Compound & Space group & Case & Method & Remark & Result \\
\hline
NiAu7 & Fm-3m & - & SevenNet-l3i5 (machine-learned potential) & - & longitudinal sound velocity v_l (polycrystalline) 3.287 km/s; transverse wave speed c_T in a polycrystalline solid 1.032 km/s; Debye temperature Θ_D from the average sound velocity 135.1 K \\
NbO8P2Sr & C2/m, #12 & - & SevenNet-0 (machine-learned potential) & - & mean atomic volume 14 Å³/atom \\
CuKMgSe2 & P2/c, #13 & - & LDA & - & orientationally averaged effective hole mass (harmonic average) 0.986 m_e \\
Ag2CdO4Zr & I-4, #82 & - & MACE-MPA-0 (machine-learned potential) & - & mean atomic volume 17 Å³/atom \\
Mn2OsSi & Pmmm, #47 & - & PBEsol+SOC & doubtful & net magnetic moment μ 0.5 Bohr magnetons per atom \\
Al3As2B3P4 & P3m1, #156 & - & r²SCAN & - & lattice parameter a 3.583 Å; unit-cell edge length c 18.03 Å; ρ 3.208 g cm⁻³; mean nearest-neighbor separation 2.124 Å \\
ClF4NO & I4cm, #108 & pressure: 3 GPa & LDA & - & calculated lowest direct bandgap 1.875 eV \\
Mo2Si4TaTi & Pm, #6 & - & PET-MAD-S 1.6 (machine-learned potential) & without LO-TO splitting & maximum zone-center phonon frequency (no LO-TO splitting) 464 1/cm \\
AgCu2Sr & R-3m, #166 & - & LDA+SOC & - & density of electronic states g(E) within roughly 0.2 eV on either side of the Fermi level 0.397 states/eV per atom; mean Fermi velocity ⟨v_F⟩ 7.094 10⁵ m/s \\
AgAl4Cu & P3m1, #156 & - & r2SCAN+D3(BJ) & - & Drude plasma energy ħω_p averaged over directions 8.136 eV; intraband plasma energy for polarisation parallel to the basal plane 7.973 eV; Drude plasma energy ħω_p along the c axis 8.454 eV; orientationally averaged ρλ figure of merit 8.993 10⁻¹⁶ Ω m²; basal-plane ρλ 9.104 10⁻¹⁶ Ω m²; c-axis resistivity–mean free path product 8.780 10⁻¹⁶ Ω m² \\
LaScAl2 & Fm-3m & - & GGA-PBEsol & - & density of electronic states g(E) within roughly 0.2 eV on either side of the Fermi level 0.428 states/eV per atom; mean Fermi velocity ⟨v_F⟩ 4.272 10⁵ m/s; Voigt–Reuss–Hill shear modulus 41.09 GPa; Young's modulus (Voigt–Reuss–Hill average) 101.6 GPa; second-order elastic constant C11 86.32 GPa; second-order elastic constant C12 53.08 GPa \\
Bi2ClH2I3 & P3m1, #156 & - & PET-OMat-S+D3(BJ) (machine-learned potential) & - & mean atomic volume 26 Å³/atom \\